Crystal	Space group	Method	Remark	Result
BiInNi₂Hf₂	I4̄2d	DFT (r2SCAN)	signs depend on the cell's orientation	piezoelectric strain coefficient (d14) 3.1 pC/N; piezoelectric strain coefficient (d36) 3.1 pC/N
Cd₂MgS₃	Imm2	DFT (r2SCAN)	signs depend on the cell's orientation	piezoelectric strain coefficient (d15) -10.5 pC/N; piezoelectric strain coefficient (d24) 11.1 pC/N; piezoelectric strain coefficient (d31) -5.9 pC/N; piezoelectric strain coefficient (d32) 5.3 pC/N; piezoelectric strain coefficient (d33) 0.6 pC/N
GaMnCuS₃	Cm	r2SCAN and HSE06	signs depend on the cell's orientation	piezoelectric strain coefficient (d31) 1.1 pC/N; piezoelectric strain coefficient (d32) -0.3 pC/N; piezoelectric strain coefficient (d33) -1.6 pC/N; piezoelectric strain coefficient (d35) -2.3 pC/N
GaCu₂LaSr₂O₇	Ima2	r2SCAN and HSE06	signs depend on the cell's orientation	piezoelectric strain coefficient (d15) 3.9 pC/N; piezoelectric strain coefficient (d24) 0.6 pC/N; piezoelectric strain coefficient (d31) 3.5 pC/N; piezoelectric strain coefficient (d32) 0.2 pC/N; piezoelectric strain coefficient (d33) -4.0 pC/N
BaSrZnAs2	Cmc21	r2SCAN+rVV10 and r2SCAN	signs depend on the cell's orientation	piezoelectric strain coefficient (d15) 4.1 pC/N; piezoelectric strain coefficient (d24) 18.5 pC/N; piezoelectric strain coefficient (d31) 4.5 pC/N; piezoelectric strain coefficient (d32) 23.7 pC/N; piezoelectric strain coefficient (d33) -37.8 pC/N
TaCrPtO₆	P4₂nm	PBEsol+U	signs depend on the cell's orientation	piezoelectric strain coefficient (d15) -0.7 pC/N; piezoelectric strain coefficient (d31) 0.1 pC/N; piezoelectric strain coefficient (d33) -1.5 pC/N
RhPdSrO₆	P312	r2SCAN and HSE06	signs depend on the cell's orientation	piezoelectric strain coefficient (d14) -5.8 pC/N; piezoelectric strain coefficient (d22) -2.3 pC/N
Mn₃MgTe₄	P4̄m2	r2SCAN+rVV10 and PBEsol+U	signs depend on the cell's orientation	piezoelectric strain coefficient (d15) -5.1 pC/N; piezoelectric strain coefficient (d31) -1.1 pC/N
YCr3(BO3)4	R32	r2SCAN+U and HSE06	signs depend on the cell's orientation	piezoelectric strain coefficient (d11) 5.7 pC/N; piezoelectric strain coefficient (d14) -12.1 pC/N
ScP₃O₉	Cc	DFT (r2SCAN)	signs depend on the cell's orientation	piezoelectric strain coefficient (d31) 0.4 pC/N; piezoelectric strain coefficient (d32) -0.8 pC/N; piezoelectric strain coefficient (d33) 1.3 pC/N; piezoelectric strain coefficient (d35) 1.8 pC/N
TaCa₂N₃	Cmc2₁	DFT (r2SCAN)	signs depend on the cell's orientation	piezoelectric strain coefficient (d15) 2.5 pC/N; piezoelectric strain coefficient (d24) 1.0 pC/N; piezoelectric strain coefficient (d31) 8.4 pC/N; piezoelectric strain coefficient (d32) 15.3 pC/N; piezoelectric strain coefficient (d33) -38.6 pC/N
In₅AgTe₈	P4̄2m	r2SCAN+rVV10 and r2SCAN	signs depend on the cell's orientation	piezoelectric strain coefficient (d14) -8.7 pC/N; piezoelectric strain coefficient (d36) -7.3 pC/N
AlSiP	R3m	DFT (r2SCAN)	signs depend on the cell's orientation	piezoelectric strain coefficient (d15) 0.9 pC/N; piezoelectric strain coefficient (d22) 0.1 pC/N; piezoelectric strain coefficient (d31) 0.0 pC/N; piezoelectric strain coefficient (d33) 0.2 pC/N
CuTb₃SiS₇	P6₃	DFT (r2SCAN)	signs depend on the cell's orientation	piezoelectric strain coefficient (d14) -1.9 pC/N; piezoelectric strain coefficient (d15) -6.9 pC/N; piezoelectric strain coefficient (d31) -9.9 pC/N; piezoelectric strain coefficient (d33) 24.3 pC/N
TaScSi₂O₈	I4̄m2	DFT (r2SCAN)	signs depend on the cell's orientation	piezoelectric strain coefficient (d15) 4.2 pC/N; piezoelectric strain coefficient (d31) 0.9 pC/N
Ti₄MgO₈	P1	r2SCAN+U and HSE06	signs depend on the cell's orientation	piezoelectric strain coefficient (d21) 9.8 pC/N; piezoelectric strain coefficient (d22) -14.6 pC/N; piezoelectric strain coefficient (d23) 3.4 pC/N; piezoelectric strain coefficient (d24) -27.8 pC/N; piezoelectric strain coefficient (d25) -7.5 pC/N; piezoelectric strain coefficient (d26) 44.7 pC/N
Ge₂SeS	R3m	r2SCAN+rVV10 and r2SCAN	signs depend on the cell's orientation	piezoelectric strain coefficient (d15) 17.1 pC/N; piezoelectric strain coefficient (d22) -12.0 pC/N; piezoelectric strain coefficient (d31) -21.4 pC/N; piezoelectric strain coefficient (d33) 95.2 pC/N
BaSe2S	P-421m	r2SCAN+rVV10 and r2SCAN	signs depend on the cell's orientation	piezoelectric strain coefficient (d14) -12.2 pC/N; piezoelectric strain coefficient (d36) -9.6 pC/N
AlZn₂AgS₄	I4̄2m	DFT (r2SCAN)	signs depend on the cell's orientation	piezoelectric strain coefficient (d14) -5.2 pC/N; piezoelectric strain coefficient (d36) -2.6 pC/N
BaCaMgAs2	Cmc21	r2SCAN+rVV10 and r2SCAN	signs depend on the cell's orientation	piezoelectric strain coefficient (d15) 2.6 pC/N; piezoelectric strain coefficient (d24) 9.3 pC/N; piezoelectric strain coefficient (d31) -2.0 pC/N; piezoelectric strain coefficient (d32) 10.8 pC/N; piezoelectric strain coefficient (d33) -13.1 pC/N
BiAg₃S₃	R3c	DFT (r2SCAN)	signs depend on the cell's orientation	piezoelectric strain coefficient (d15) -24.4 pC/N; piezoelectric strain coefficient (d22) -15.4 pC/N; piezoelectric strain coefficient (d31) 10.2 pC/N; piezoelectric strain coefficient (d33) -43.1 pC/N
MnSb3(PO4)6	P1	r2SCAN+U and HSE06	signs depend on the cell's orientation	piezoelectric strain coefficient (d31) 0.3 pC/N; piezoelectric strain coefficient (d32) 0.1 pC/N; piezoelectric strain coefficient (d33) -0.5 pC/N; piezoelectric strain coefficient (d34) -1.2 pC/N; piezoelectric strain coefficient (d35) 0.7 pC/N; piezoelectric strain coefficient (d36) 0.4 pC/N
HgAg₂SiSeS₃	Cm	DFT (r2SCAN)	signs depend on the cell's orientation	piezoelectric strain coefficient (d31) 1.9 pC/N; piezoelectric strain coefficient (d32) -1.0 pC/N; piezoelectric strain coefficient (d33) -0.1 pC/N; piezoelectric strain coefficient (d35) 1.5 pC/N
CrCu₂Se₄	P4̄2m	r2SCAN+rVV10 and r2SCAN	signs depend on the cell's orientation	piezoelectric strain coefficient (d14) 11.3 pC/N; piezoelectric strain coefficient (d36) 13.1 pC/N